DFT results

crystal & symmetry & system & functional & result \\
\hline
CoTaNbSb3 & I212121 & - & r²SCAN & calculated density 9.755 g/cc; average nearest-neighbor distance 2.791 Å; cell parameter a 5.353 Å; b-axis lattice constant 5.355 Å; c 16.58 Å; average of the 8 shortest interatomic distances from the Co site 2.761 Å \\
Na4CuP2 & R-3m & - & r²SCAN & calculated density 2.177 g/cc; average nearest-neighbor distance 2.587 Å; cell parameter a 4.849 Å; c 24.44 Å; average of the 2 shortest interatomic distances from the Cu site 2.134 Å \\
HgPb$_3$Se$_2$Te$_2$ & Cmmm, no. 65 & - & r²SCAN & calculated density 8.292 g/cc; average nearest-neighbor distance 3.037 Å; cell parameter a 8.735 Å; b-axis lattice constant 13.01 Å; c 4.353 Å; average of the 6 shortest interatomic distances from the Hg site 3.113 Å \\
HfRhIn$_5$ & P4/mmm, no. 123 & - & r²SCAN & calculated density 9.421 g/cc; average nearest-neighbor distance 2.840 Å; cell parameter a 4.566 Å; c 7.232 Å; average of the 8 shortest interatomic distances from the Rh site 2.730 Å \\
KNaLiAg3P2 & R3m & - & r²SCAN & calculated density 4.248 g/cc; average nearest-neighbor distance 2.646 Å; cell parameter a 5.638 Å; c 19.36 Å; average of the 2 shortest interatomic distances from the Ag site 2.452 Å \\
K$_2$ScTlCl$_6$ & R3, no. 146 & R3 ordered phase, 30% dissimilar pairs & HSE06 & calculated density 2.794 g/cc; average nearest-neighbor distance 2.695 Å; cell parameter a 7.607 Å; c 38.44 Å \\
HfGeO$_4$ & P2$_1$/c, no. 14 & - & r²SCAN & calculated density 8.064 g/cc; average nearest-neighbor distance 1.918 Å; cell parameter a 5.497 Å; b-axis lattice constant 4.632 Å; c 5.486 Å; angle between the a and c axes of the conventional cell 111.7 ° \\
AgNaVF$_6$ & F$\bar{4}$3m, no. 216 & - & r²SCAN & calculated density 3.329 g/cc; average nearest-neighbor distance 2.030 Å; cell parameter a 8.388 Å; average of the 12 shortest interatomic distances from the Na site 2.976 Å \\